Computed values

## Hf4Ti2OsRu (#123)
LDA results
density of states within about 0.4 eV of the Fermi level: 1.170 states/eV per atom

## Ca4GeP (#123), scandium-on-calcium substitution, site fraction 1/16
r2SCAN results
lattice constant a: 4.911 Å
lattice constant c: 6.926 Å
mean distance from the doped site to its 4 nearest neighbours: 2.861 Å
change in volume per atom: -2.079 %

## KCN (Pmmn), (001) surface, 5.3 Å film
N12-SX results
calculated smallest direct gap: 6.686 eV

## zinc-blende CdTe (F-43m), Pb substituting for Cd, 1 in 16
PBEsol results
calculated widest gap near the Fermi level: 0.652 eV
calculated gap between filled and empty levels: 0.652 eV
experimental value: undoped CdTe (zinc blende, F-43m): band gap 1.5 eV

## CrB-type ScSi(1 0 0) surface (#63), film 4.0 angstroms in thickness
r2SCAN results
surface energy: 1.90 J/m2

## SrP4 (#14), neutral phosphorus vacancy (3-fold site), 30-atom host supercell, P-rich regime
r2SCAN results
defect formation energy: 1.47 eV

## SrRuFeO6(11-20) surface (#149), film 5.0 angstroms in thickness
PBEsol+SOC results
electron affinity: 5.39 eV

## CsBr3 (Pnma), (010) surface, 6.5 Å film
r2SCAN results
electron affinity: 3.81 eV